DFT (PBEsol) gives the neutral tellurium self-interstitial in rhombohedral Pt₂Te₃ (platinum telluride) (R-3c) (Te-rich environment, 30 atoms per supercell) a formation energy of 2.04 eV. MS0 predicts that a neutral Cl vacancy in a sheet of CaOCl (24-atom cell, from the pure elements) (remark: doubtful: it includes the strain energy of another functional's geometry) has a formation energy of 2.67 eV. SOGGA predicts that neutral vanadium on the zinc site in orthorhombic ZnVAlO₄ (zinc vanadium aluminum oxide) (Imma) (relative to the pure elements, supercell of 28 atoms) (remark: doubtful: it includes the strain energy of another functional's geometry) has a formation energy of 0.86 eV. DFT (PBEsol) predicts that a neutral vacancy on the cobalt sublattice (site 2 of 2) in orthorhombic Nb-Co-Ni-Al compound NbCo₃Ni₃Al (Amm2) (relative to the pure elements, supercell of 32 atoms) has a formation energy of 1.63 eV. DFT (PBEsol) predicts that neutral aluminum on the indium site (site 3 of 4) in trigonal AlIn₂P₂As (P3m1) (relative to the pure elements, supercell of 48 atoms) has a formation energy of -0.69 eV. PET-MAD-S 1.6 (machine-learned potential) predicts that a neutral Pt vacancy (next to 8 Pt, 2 Ti and 2 Y) in YTiPt6 (P4/mmm) (32-atom cell, from the pure elements) has a formation energy of 1.89 eV. DFT (r2SCAN) predicts that neutral strontium on the cesium site in tetragonal CsSrF₃ (cesium strontium fluoride) (P4/mbm) (relative to the pure elements, supercell of 40 atoms) has a formation energy of 1.20 eV. MACE-MPA-0 (machine-learned potential) gives a neutral Ba interstitial in BaIrPdO6 (P312) (27-atom cell, from the pure elements) a formation energy of -3.32 eV. hybrid DFT (HSE06) gives a neutral vacancy on the antimony sublattice in tetragonal BaCaSb (barium calcium antimonide) (P4/nmm) (relative to the pure elements, supercell of 24 atoms) (remark: doubtful: it includes the strain energy of another functional's geometry) a formation energy of 3.61 eV. SevenNet-0 (machine-learned potential) predicts that a neutral Nb-on-Pd antisite in NbFe4Pd (F-43m) (24-atom cell, from the pure elements) has a formation energy of -0.70 eV. DFT (r2SCAN) predicts that neutral iron on the sulfur site in eldfellite (FeNaS₂O₈) (relative to the pure elements, supercell of 36 atoms) (remark: not the ground state; doubtful) has a formation energy of 3.15 eV. hybrid DFT (HSE06) predicts that a neutral V-on-Ni antisite (site 1 of 3) in VNi7 (P-6m2) (24-atom cell, Ni-rich) (remark: doubtful: it includes the strain energy of another functional's geometry) has a formation energy of -2.79 eV. r²SCAN+D4 gives a neutral Al vacancy (site 5 of 5) in Al5BN3As3 (P3m1) (48-atom cell, from the pure elements) (remark: doubtful: it includes the strain energy of another functional's geometry) a formation energy of 0.13 eV. r²SCAN+D3(BJ)-ATM gives a neutral Pt-on-Au antisite in BaMg2PtAu (I4mm) (25-atom cell, from the pure elements) a formation energy of -0.42 eV. DFT (PBEsol) predicts that a neutral C interstitial in Rh2PdSi2 (P4/mbm) (30-atom cell, from the pure elements) has a formation energy of 3.25 eV. DFT (r2SCAN) gives a neutral vacancy on the hafnium sublattice (next to 5 Hf, 1 Nb and 8 Zn) in tetragonal Hf-Nb-Zn compound Hf₄NbZn₅ (P4/mmm) (relative to the pure elements, supercell of 40 atoms) a formation energy of 1.81 eV.